{"compound": "bare Rh(111)", "system": "surface Rh atom (bonded to 9 Rh, and to 2 C of the adsorbate; 0.2 Å above the adsorbate-free surface's top heavy atom) beside intact adsorbed Pt(MeCp)Me3, coverage 1.01 per nm²", "method": "RPBE ΔSCF on r²SCAN+rVV10 geometries", "remark": "its lab check passed, but had no case like this; partly dissociated, with a bond stretched by over 18%", "E_B(Rh 3d5/2) (E_F = 0, calibrated to one experimental line) [eV]": 307.23, "binding energy offset of the rhodium 3d5/2 photoemission peak from the substrate's own peak [eV]": 0.01}